Computed values

[transition-state theory on r²SCAN+rVV10] clean Ru(0001), reaction Ru(cymene)(chd) → Ru(cymene)* + chd* (Ru(cymene)(chd) = (1,3-cyclohexadiene)(p-cymene)ruthenium) at a full inhibitor layer of acetic acid (bound by AcOH → C2H3O2* + ½ H2; 7.6 per nm²), less one molecule per cell,, at a gas pressure of 10 Pa, in a 1.57 nm² simulation cell (remark: not checked against measurements; a surface atom is drawn up, over an unknown barrier; from a constrained structure, not a true saddle; its electronic state is in doubt; with estimated vibrations): log10 of the forward prefactor in s⁻¹ at 250 °C, with the adsorbed state as the initial state = 12.3, common logarithm of the forward reaction rate coefficient (per second, from the adsorbed state) at 250 °C = -55.7
[transition-state theory on r²SCAN+rVV10] bare W(110), reaction Hf(OtBu)4 → Hf(OtBu)3* + OtBu* (Hf(OtBu)4 = tetrakis(tert-butoxo)hafnium) at a full inhibitor layer of acetylacetone (enol) (bound by Hacac → C5H7O2* + ½ H2; 2.7 per nm²), 1.48 nm² cell, gas at 10 Pa (remark: not checked against measurements; from a constrained structure, not a true saddle; the inhibitors move aside, over an unknown barrier; with estimated vibrations): log10 of the forward prefactor in s⁻¹ at 250 °C, with the adsorbed state as the initial state = 9.8, common logarithm of the forward reaction rate coefficient (per second, from the adsorbed state) at 250 °C = -36.0
[transition-state theory on r²SCAN+rVV10] amorphous Si₃N₄ with 4.3 NH₂ and 4.3 NH per 100 Å² of surface, reaction [C5HF6O2]* + MoCl5 → Cl* + [C5HF6O2]MoCl4 at a full inhibitor layer of hexafluoroacetylacetone (enol) (bound by Hhfac + NH2* → C5HO2F6* + NH3; 1.7 per nm²), less one molecule per cell,, at a gas pressure of 10 Pa, in a 1.16 nm² simulation cell (remark: not checked against measurements; a higher saddle may lie on the way; its edge-sharing tetrahedra may be unusually reactive; one patch of a glass that a learned potential made; other bonds change too; the slab has a lower form; with estimated vibrations): log10 of the forward prefactor in s⁻¹ at 400 °C, with the adsorbed state as the initial state = 13.2, common logarithm of the forward reaction rate coefficient (per second, from the adsorbed state) at 400 °C = -2.1
[transition-state theory on r²SCAN+rVV10] amorphous SiO₂ surface with an OH density of 4.1 nm⁻², reaction Ru(PhEt)(Et-chd) → Ru(PhEt)* + Et-chd (Ru(PhEt)(Et-chd) = (1-ethyl-1,4-cyclohexadiene)(ethylbenzene)ruthenium) at a full inhibitor layer of acetic acid (bound by AcOH + OH* → C2H3O2* + H2O; 3.4 per nm²), at a gas pressure of 10 Pa, in a 1.45 nm² simulation cell (remark: not checked against measurements; from a constrained structure, not a true saddle; one patch of a glass that a learned potential made; the constraint may raise the top; the slab has a lower form; the true top may be higher; with estimated vibrations): log10 of the forward prefactor in s⁻¹ at 250 °C, with the adsorbed state as the initial state = 13.1, common logarithm of the forward reaction rate coefficient (per second, from the adsorbed state) at 250 °C = -16.9
[transition-state theory on r²SCAN+rVV10] amorphous HfO2 with 6.7 OH per nm², carrying the product of Ru(dmbd)(CO)3 → Ru(dmbd)(CO)2* + CO, reaction Ru(dmbd)(CO)2* + H2 → Ru(dmbd)(CO)(H2)* + CO, 1.19 nm² cell, gas at 10 Pa (remark: not checked against measurements; a higher saddle may lie on the way; one patch of a glass that a learned potential made; the ligand could probably leave far faster unaided; the precursor's own reaction is doubtful; the saddle covers only part of the step; with estimated vibrations): log10 of the forward prefactor in s⁻¹ at 250 °C, with the adsorbed state as the initial state = 13.6, common logarithm of the forward reaction rate coefficient (per second, from the adsorbed state) at 250 °C = -0.6